First-principles data

According to r2SCAN, NiIr2Se4 in C2/m (-2.4% uniaxial strain along [001]) has a density of states within about 0.2 eV of the Fermi energy of 0.677 states/eV per atom.